{"compound": "SrScAgSeTe2", "space_group": "Cmcm", "method": "DFT-LDA", "remark": "doubtful: it includes the strain energy of another functional's geometry", "formation enthalpy [eV/atom]": -1.20}
{"compound": "Nb8Mo", "space_group": "I4/mmm", "method": "HSE06 hybrid DFT", "remark": "doubtful: it includes the strain energy of another functional's geometry", "formation enthalpy [eV/atom]": -0.02}
{"compound": "Au1 Ga1 Se2", "space_group": "Pna2₁", "method": "HSE06 hybrid DFT", "formation enthalpy [eV/atom]": -0.44}
{"compound": "chalcopyrite AgInS2", "space_group": "I-42d", "method": "revTPSS", "remark": "doubtful: it includes the strain energy of another functional's geometry", "formation enthalpy [eV/atom]": -0.34}
{"compound": "Br6 Pb1 Rb1 Tl1", "space_group": "P312", "method": "PET-OMAD-S (machine-learned potential)", "formation enthalpy [eV/atom]": -1.02}
{"compound": "Hf1 Nb2 S8 Ta1", "space_group": "C2/m", "system": "atomically thin sheet, 1-layer-thick film", "method": "r2SCAN meta-GGA", "remark": "doubtful: it includes the strain energy of another functional's geometry", "formation enthalpy [eV/atom]": -1.32}
{"compound": "LaC8", "space_group": "P6/mmm", "method": "optPBE-vdW", "formation enthalpy [eV/atom]": -0.15}
{"compound": "Ga1 Hf1 Sb2 Zr5", "space_group": "Amm2", "method": "BEEF-vdW", "formation enthalpy [eV/atom]": -0.60}
{"compound": "Hf1 Ta1 Te6 Zr1", "space_group": "Cm", "method": "rVV10", "formation enthalpy [eV/atom]": -0.60}
{"compound": "Pd5Au7", "space_group": "C2/m", "method": "r2SCAN meta-GGA", "formation enthalpy [eV/atom]": -0.08}
{"compound": "Ag2 Au3 In2", "space_group": "C2/m", "method": "r2SCAN meta-GGA", "remark": "doubtful: it includes the strain energy of another functional's geometry", "formation enthalpy [eV/atom]": -0.10}
{"compound": "KRbTiBrCl5", "space_group": "Imm2", "method": "HSE06 hybrid DFT", "formation enthalpy [eV/atom]": -1.88}
{"compound": "Ag2 Au1 Se4 Si1", "space_group": "I4̄2m", "method": "HSE06 hybrid DFT", "remark": "doubtful: it includes the strain energy of another functional's geometry", "formation enthalpy [eV/atom]": -0.21}
{"compound": "Ca2 Mn1 O6 Ta1", "space_group": "P2₁/m", "method": "DFT-LDA", "remark": "doubtful: it includes the strain energy of another functional's geometry", "formation enthalpy [eV/atom]": -3.23}
{"compound": "Ca2MgAsSb", "space_group": "Cmc21", "method": "r²SCAN+D3(BJ)", "formation enthalpy [eV/atom]": -1.18}
{"compound": "C1 Cr1 Mo1", "space_group": "P3m1", "method": "HSE06 hybrid DFT", "remark": "doubtful: it includes the strain energy of another functional's geometry", "formation enthalpy [eV/atom]": 0.33}
{"compound": "tristrontium silicate (Sr₃SiO₅)", "space_group": "P4/ncc", "method": "r²SCAN+D3(BJ)", "formation enthalpy [eV/atom]": -3.28}
{"compound": "Hf1 N1 Zr1", "space_group": "P3m1", "method": "DFT (PBEsol)", "formation enthalpy [eV/atom]": -1.33}
{"compound": "Ag1 Cu1 In2 S4", "space_group": "I4̄2m", "method": "PET-OMat-S (machine-learned potential)", "formation enthalpy [eV/atom]": -0.47}
{"compound": "Sb1 Sc1 V1", "space_group": "Pnma", "method": "r2SCAN meta-GGA", "formation enthalpy [eV/atom]": -0.61}
{"compound": "Se8 Ta1 Zr3", "space_group": "C2/m", "method": "HSE06+D3(BJ)", "remark": "doubtful: it includes the strain energy of another functional's geometry", "formation enthalpy [eV/atom]": -1.34}
{"compound": "Be4Sn4P4BiSb3", "space_group": "P1", "method": "r2SCAN meta-GGA", "formation enthalpy [eV/atom]": -0.11}
{"compound": "As6 Cu6 Hf2 Zr1", "space_group": "P3̄1m", "method": "SG4", "remark": "doubtful: it includes the strain energy of another functional's geometry", "formation enthalpy [eV/atom]": -0.45}
{"compound": "Sr3ScCrO6", "space_group": "R-3c", "method": "r2SCAN meta-GGA", "remark": "not the ground state", "formation enthalpy [eV/atom]": -3.15}